Simulation summary

Compound & Case & Functional & Remark & Isotropic hyperfine parameter a for ²⁷Al [MHz] & b(²⁷Al) = (A∥ − A_iso)/2 [MHz] \\
\hline
corundum (Al₂O₃) & N_O–V_O pair, charge +2, spin 1/2, about C1 symmetry, nucleus: Al with 4 O at 1.75 to 1.96 Å and 1 N at 1.86 Å, 1.86 Å from the atom with the most spin & DD-PBE0 on HSE06 geometries & the isotropic part lacks core polarization & -32.9 & 1.04 \\